When the initial uptake of Si2H6 with no inhibitor on bare Si(100), with buckled dimers (p(2×2)) versus amorphous Si3N4 with 4.3 NH2 and 4.3 NH per nm² (precursor at 10 Pa) is calculated with transition-state theory on rev-vdW-DF2//r2SCAN+rVV10 (no better than guessing on published processes) (remark: this method missed its lab check on sticking probabilities; first steps on ideal surfaces, not a film's selectivity; one patch of a glass that a learned potential made; the limits are for a further step that takes 1 s or no time; the slab has a lower form; this approach missed its lab check on selectivity; uptake on Si3N4 may be too low), the lower limit on log10 of the uptake rate on the bare Si surface normalized to that on Si$_{3}$N$_{4}$ at 500 °C is 5.2, the lower limit on log10 of the uptake rate on the bare Si surface normalized to that on Si$_{3}$N$_{4}$ at 600 °C is 4.7, the upper-bound log10 relative uptake rate on clean, unpassivated Si with respect to Si$_{3}$N$_{4}$ at 500 °C is 7.3 and the upper-bound log10 relative uptake rate on clean, unpassivated Si with respect to Si$_{3}$N$_{4}$ at 600 °C is 6.3.